N on O's site near the interface of amorphous HfO2 on amorphous InGa3Zn2O8, 5.5 Å into the amorphous HfO2 from interface 1, at a site bonded to 4 Hf; HSE06 (remark: one site in one model; shallow levels aren't counted; includes a wider rearrangement of the stack; a more oxidized form may be more stable); equilibrium charge state for EF = E_VBM of a-InGa₃Zn₂O₈: 5 e; q at EF = E_CBM of amorphous InGa₃Zn₂O₈: -1 e
(100) surface of TiN, initially bare, with 8.4 oxygen atoms added per square nanometer, recoil ejection of O from the surface, T = 0 K, cell area A = 0.71 nm², outward recoil ⊥ surface, outermost O bound to 2 substrate Ti atoms; r2SCAN molecular dynamics (remark: not checked against measurements); recoil energy threshold: 10.5 eV; threshold recoil energy as a multiple of the removal energy without relaxation: 1.20
a shorted capacitor of polar (Pca21) Hf0.5Zr0.5O2 (111) between Rh(111) electrodes, 6 cation planes thick, ordered alloy, fcc Rh strained to fit the film, abrupt single-domain model, polarization counted from cubic fluorite, with 1/2 F added for each outermost cation at its top interface, polarized away from the top interface, at the interface that the polarization points toward; r2SCAN+rVV10 (remark: not checked against measurements); areal density of Hf(film)–Rh(electrode) contacts: 13.3 per nm²; minimum d(Hf–Rh) across the interface (film Hf, electrode Rh): 2.89 angstrom; average Hf–Rh contact length (Hf in the film, Rh in the electrode): 3.24 angstrom
homogeneous gas reaction in which ReF₆ and SiH(CH₃)₃ swap ligands to yield ReHF₅ and SiF(CH₃)₃; ωB97X-D3(BJ); entropy of the doublet transition state relative to the separated reactants at 298 K and 1 bar: -167.9 J/(mol K); zero-point energy of the doublet transition state relative to the separated reactants: 8.3 kJ/mol
m-HfO₂, zirconium atom occupying a hafnium lattice site neighboring a sulfur atom occupying an oxygen lattice site, charge +1, spin 1/2, on the O site with 3 Hf at a mean 2.08 Å, about C1 symmetry, nucleus: S with 2 O at 2.35 to 2.58 Å, 3 Hf at 2.43 to 2.78 Å and 1 Zr at 2.89 Å, part of the defect and with the most spin; r2SCAN on HSE06 geometries (remark: this charge is never the stable one); ³³S quadrupolar coupling constant CQ: -30.2 MHz; local spin population from Voronoi analysis: 0.525 electrons
adsorbate-free In₂O₃(111) in the bixbyite structure, C atom (bonded to H, N and C; one of 2 alike) of intact adsorbed pyridine, areal coverage of 0.56 per square nanometer; PBEsol ΔSCF on r2SCAN+rVV10 geometries (remark: not checked against measurements; less sure, as electrons probably drifted into a level that the hole pulls down); C 1s core-level shift relative to C bound to H, N and C in pyridine vapour: -0.03 eV
Si–N bond scission by N(CH₃)₄⁺/OH⁻ in water for the Si(OH)₃-NHSi(OH)₃ cluster model of silicon nitride, with 3 extra water molecules treated explicitly, 1 mol L⁻¹ preassembled etchant, via an associative pathway; ωB97M-V/SMD//B3LYP-D4 (remark: this method missed its lab check; ωB97M-V's Si-N barriers are far below those from measured etch rates); gas-phase electronic energy term in the Gibbs free energy barrier ΔG‡ at 25 °C: 35.9 kJ/mol; continuum solvation component of the Gibbs free energy barrier at 25 °C: 14.1 kJ/mol; zero-point correction to the Gibbs free energy barrier at 25 °C: -2.9 kJ/mol; thermal enthalpy correction to ΔG‡ (excluding ZPE) at 25 °C: -6.6 kJ/mol; −TΔS contribution to ΔG‡ at 25 °C: 14.9 kJ/mol
a-InGaZnO₄ with each replaced O exchanged for 2 F, 0.9 per nm², starting from the bare surface, recoil ejection of InF from the surface, kick along the outward normal to the group InF as a whole with ligands that it shared with its neighbours, which has 3 In-O and 1 F-Ga bonds to the surface and whose In lies 1.10 Å below the highest atom, 1.16 nm² cell at 0 K, one trajectory after a recoil of 13.1 eV; r2SCAN molecular dynamics (remark: a learned potential made the glass); rise in potential energy 13.51 fs into the simulation: 1.33 eV; rise in potential energy 24.61 fs into the simulation: 2.78 eV; rise in potential energy 39.52 fs into the simulation: 4.97 eV; rise in potential energy 55.83 fs into the simulation: 6.52 eV; rise in potential energy 78.43 fs into the simulation: 7.62 eV; rise in potential energy 102.43 fs into the simulation: 8.69 eV
rhombohedral BaTiO₃ (R3m, No. 160), magnesium atom occupying a barium lattice site; DD-RSH-CAM (remark: the carriers may be the host's own; a charge may not be stable); (2+/0) defect level above the top of the valence band: 1.60 eV; (2+/0) defect level below the bottom of the conduction band: 3.59 eV
single-layer ZrOI₂ with the NbOI₂-type structure, undistorted form, cell fixed to the polar phase; PBEsol (remark: not checked against measurements; it has no polar well); E − E_polar: 0.0 meV per 8-atom cell
monoclinic ZrO₂ (P2₁/c, No. 14), interstitial fluorine neighboring a germanium atom occupying a zirconium lattice site, charge 0, spin 1/2, about C1 symmetry, nucleus: F with 3 Zr at 2.15 to 2.64 Å and 3 O at 2.40 to 2.46 Å, part of the defect, 2.4 Å from the atom with the most spin; HSE06 (remark: a lower, rearranged state exists; in a test radical the isotropic part was over 25% off the all-electron value); a_iso(¹⁹F): -6.86 MHz; ¹⁹F dipolar hyperfine coupling T (A∥ = A_iso + 2T): -2.74 MHz
polar Pca2₁ ZrO₂ containing Er on 6.25% of cation sites together with compensating O-site vacancies on 1.56% of O sites, (111) layer under equibiaxial strain of -2%, one Zr₃₀Er₂O₆₃ special quasi-random cell, domain-wall-free switching with interchange of spacer and polar sublayers; LDA (remark: not checked against measurements); energy barrier to polarisation reversal, ΔEb: 29.4 meV per formula unit; energy of the switched state relative to the initial state, with the dopant sites unchanged: 19.8 meV per formula unit; half the switched polarization along c: 54.6 μC/cm²
cubic BAs, interstitial germanium diffusion, path: the lowest for long-range travel, charge 0; PBEsol (remark: not checked against measurements); migration energy barrier: 1.61 eV; migration volume (positive if pressure raises the barrier): -2.8 Å^3; lowest slope of migration energy vs. tensile biaxial strain in the (001) plane among hop orientations: -34 meV/%; biaxial strain sensitivity of the activation energy for migration, (001) plane, tension positive, signed maximum over orientations: 159 meV/%; (∂Em/∂ε)_min over orientations, uniaxial stress along [110], tension positive: -42 meV/%; maximum strain derivative of the migration barrier over orientations, uniaxial stress along [110] (tensile strain positive): 122 meV/%
amorphous In-Zn oxide (In:Zn = 5:1), In atom (neighbours O at 2.15, 2.17, 2.19, 2.26 and 2.42 Å; H at 1.86 Å; nearest metal In at 3.28 Å; 1.86 Å from the defect) at interstitial H (charge -1; as H on metal; nearest metals In at 1.9 Å, In at 2.0 Å, Zn at 2.7 Å, In at 2.9 Å and In at 3.5 Å); HSE06 ΔSCF on r2SCAN geometries (remark: not checked against measurements; a learned potential made the glass; usually not the lowest form at this charge; includes a lasting rearrangement of the glass; without the cell's charged background, about 0.2 eV higher per unit of positive charge); In 3d core-level shift (CLS) from the mean In binding energy in the pristine film: -0.21 eV
bare Ru(0001), intact adsorbed Hf(MeCp)2Me(OMe), coverage 0.63 per nm²; r2SCAN on r2SCAN+rVV10 geometries (remark: partly dissociated, with a bond stretched by over 18%; at best metastable, as a reacted form is lower); work function after adsorption: 3.68 eV
(101) surface of α-cristobalite SiO₂ with 4.9 Q³ silanols/nm², band of the skeletal bend at CH bonded to two C and Ru (mixed with the antisymmetric Ru-C stretch of CH bonded to two C and Ru; the lower in wavenumber of 2 such; 2 modes per cell) at the reacting site before the step O-Ru(C5H5)* + H2O → O-Ru(OH)* + CpH (earlier: RuCp2 binds at O-H and loses Cp as CpH), simulation cell of 1.6 nm²; PBEsol (remark: not checked against measurements; rough, from few k-points); IIR per cell (in-plane, x + y): 1.4 km/mol
AlN (P6₃mc, No. 186), ordered alloy formed by replacing 1 out of every 8 Al atoms with Sn, wurtzite-type Al₇SnN₈, charge-neutral Cm cell, uniaxial tensile stress along [0001]; r2SCAN (remark: the cell distorts with no load, and only one orientation of that was followed); volume strain εV in tension at ε = 1%: 0.6 %; volume strain εV in tension at ε = 2.5%: 1.5 %; volume strain εV in tension at ε = 5%: 3.2 %; volume strain εV in tension at ε = 7.5%: 5.0 %; volume strain εV in tension at ε = 10%: 7.0 %; volume strain εV in tension at ε = 11.2%: 8.1 %
ZB GaAs, gallium-on-arsenic antisite neighboring a boron atom occupying a gallium lattice site, charge -1, spin 1/2, about Cs symmetry, nucleus: Ga with 1 Ga at 2.43 Å and 3 As at 2.48 to 2.50 Å, 2.43 Å from the atom with the most spin; DD-PBE0 on HSE06 geometries (remark: rough, as it's sensitive to the k-mesh; the isotropic part lacks core polarization); Fermi contact term for ⁶⁹Ga: -51.4 MHz; b(⁶⁹Ga) (axial hf term, A∥ = a + 2b): 0.30 MHz
vapor-phase protolysis CpRh(CH2=CH2)2 + PH₃ → Rh(C₂H₄)₂(PH₂) + CpH; PW6B95-D3(BJ)//ωB97X-D3(BJ) (remark: the same calculation in ωB97M-V missed its lab check on activation energies); enthalpic barrier at 298 K from infinitely separated reactants along the singlet reaction path: 131.3 kJ/mol
amorphous Ga-Zn mixed oxide with a molar Ga-to-Zn ratio of 5:1, O atom (neighbours Ga at 1.82 Å (which has 4 O), Ga at 1.92 Å (5 O), Ga at 1.98 Å (5 O)), pristine, quenched model 6, 1 eV broadening, energies calibrated against the measured ZnO peak; r2SCAN with half a core hole (remark: not checked against measurements; a learned potential made the glass); oxygen K-edge photoabsorption cross section at peak 1 of 3: 1.02 Mb; peak absorption cross section at the oxygen K edge (2nd peak out of 3): 1.09 Mb; absolute height of the 3rd of 3 oxygen K-edge absorption peaks: 0.74 Mb
aqueous cleavage of the Si-O bond of SiF-O at a corner of the prism Si6O9, on the edge between its two triangles, whose other corners bear H (a cluster model of SiO2) by acid hydrolysis with H3O⁺, associative pathway, 3 additional explicit waters, etchant concentration 1 mol/L; ωB97M-V/SMD//B3LYP-D4 (remark: this method missed its lab check; a structure keeps a stray imaginary mode; probably too high, as the hydronium must stay beside the bond); gas-phase electronic energy term in the Gibbs free energy barrier ΔG‡ at 25 °C: 78.2 kJ/mol; continuum solvation component of the Gibbs free energy barrier at 25 °C: -46.3 kJ/mol; zero-point correction to the Gibbs free energy barrier at 25 °C: 9.2 kJ/mol; thermal enthalpy correction to ΔG‡ (excluding ZPE) at 25 °C: -3.9 kJ/mol; −TΔS contribution to ΔG‡ at 25 °C: 64.6 kJ/mol
Ti₂N (P4₂/mnm, No. 136), interstitial chlorine, Cl kicks out one N and occupies its site, HCl and H₂ partial pressures of 1 bar each, neglecting compound formation; r2SCAN+rVV10 on rescaled r2SCAN geometries (remark: not checked against measurements; the lowest interstitial has a host atom off its site, which may take a high barrier to reach; in the undisturbed crystal it would dissolve less, bind to vacancies more strongly and perhaps move faster); common logarithm of the equilibrium Cl-to-host atom ratio in solid solution at 100 °C: -36.9; common logarithm of the equilibrium Cl-to-host atom ratio in solid solution at 400 °C: -22.7; common logarithm of the equilibrium Cl-to-host atom ratio in solid solution at 800 °C: -16.0
gaseous SeMe(SMe), name: (methanethiolato)(methyl)selenium; G0W0@ωB97X-D3(BJ)//ωB97X-D3(BJ); IE of occupied level 7, numbered from the top with degenerate levels merged: 15.2 eV; IE of occupied level 8, numbered from the top with degenerate levels merged: 19.0 eV
Si(100)-(2×1), with one OH and one H on each dimer, and every OH on the same side of the row, C atom (in a molecule with no bond to the surface; bonded to 3 H and N; one of 2 alike) of intact adsorbed 1,3-dimethylimidazol-2-ylidene, coverage 0.85 per nm²; PBEsol ΔSCF on r2SCAN+rVV10 geometries (remark: the surface is metastable, as it has a lower form; at best metastable, as a reacted form is lower); C 1s binding energy (referenced to the vacuum level of the adsorbate-free surface, calibrated to one measured line): 291.42 eV
sapphire (Al₂O₃), technetium atom occupying an aluminum lattice site, charge -1, spin 1/2, about C3 symmetry, nucleus: O with 3 Al at 1.79 to 1.92 Å and 1 Tc at 2.07 Å, 2.07 Å from the atom with the most spin, mean of 3 alike; PBEsol on HSE06 geometries; a_iso(¹⁷O): -1.41 MHz; A_dip(¹⁷O) (A∥ = A_iso + 2A_dip): -3.74 MHz; ¹⁷O CQ: 2.07 MHz; local spin population from Voronoi analysis: 0.029 electrons
zircon-type HfSiO₄, gold atom occupying a hafnium lattice site; r2SCAN; Bader charge on Au for defect charge state q = +3: 1.77 e; Bader charge on Au for defect charge state q = +1: 1.74 e; Bader charge on Au for defect charge state q = 0: 1.59 e; Bader charge on Au for defect charge state q = -1: 1.41 e; Bader charge on Au for defect charge state q = -2: 1.13 e; Bader charge on Au for defect charge state q = -3: 0.63 e
As-site-doped InAs (F-43m) with 5.6×10²⁰ P atoms per cm³ (3.12% of that sublattice), periodically arranged neutral impurities, cell dimensions from r2SCAN+rVV10 for the undoped crystal, no spin-orbit interaction; r2SCAN (remark: not checked against measurements); doping-induced valence band edge shift (aligned at the host cores): -0.011 eV; Bloch spectral weight of the VB edge: 100 %; fraction of the valence band edge state on phosphorus: 1.9 %; doping-induced conduction band edge shift (aligned at the host cores): -0.001 eV; unfolded weight at the conduction band edge Ec: 100 %; phosphorus character of the conduction band edge: 1.5 %
rutile SnO₂ (P4₂/mnm, No. 136), cobalt atom occupying a tin lattice site, total magnetic moment 3 μB for q = 0 and 4 μB for q = -1, metastable configuration at q = 0; r2SCAN (remark: a lower electronic state was found; this method missed its lab check); (0/-) defect level above the top of the valence band: 0.70 eV; (0/-) defect level below the bottom of the conduction band: 1.08 eV
amorphous In-Ga-Zn oxide (In:Ga:Zn = 3:1:1), In atom (bonded to 5 O at 2.02 to 2.26 Å), defect-free, quenched sample 5; LAK on r2SCAN geometries (remark: such values missed their lab check, which had only other elements; a learned potential made the glass); quadrupole coupling constant C_Q of ¹¹⁵In: -238 MHz
amorphous Ga-Zn mixed oxide with a molar Ga-to-Zn ratio of 2:1, O atom (bonded to 2 Ga and 1 Zn; 2.87 Å from the defect) at an O vacancy holding one H (charge +1; as H on metal; the missing O was bonded to 2 Ga and 1 Zn; nearest metals Ga at 1.7 Å, Zn at 2.0 Å, Ga at 2.5 Å, Zn at 2.9 Å and Ga at 3.1 Å); HSE06 on r2SCAN geometries (remark: such values missed their lab check; a learned potential made the glass; includes a lasting rearrangement of the glass); ¹⁷O quadrupolar coupling constant C_Q: 4.85 MHz
originally adsorbate-free (001) facet of anatase TiO₂ after an uptake of 0.8 HF per nm², cell area 1.28 nm²; r2SCAN+rVV10 (remark: a rebuilt layer, which a real surface needn't reach; the starting surface has a lower form); mean net atomic charge (Bader) of added F with 2 Ti neighbors: -0.72 e; mean length of the F-Ti bonds formed by added F with Ti coordination number 2: 2.014 angstrom
gas-phase ligand exchange NbCp(CO)4 + AlCl3 → NbCl(CO)4 + AlCpCl2; ωB97X-D3(BJ); r(Nb–Cl) for the bond formed in the first product: 2.33 angstrom; MBO(Nb–Cl) for the new bond in the first product: 0.96; q_Nb (Hirshfeld, product 1): 0.44 e; new Al–C bond length in the second product: 2.19 angstrom; Mayer's bond order for the new aluminum-carbon bond in the second-listed product: 2.18; Hirshfeld atomic charge of Al in the second reaction product: 0.46 e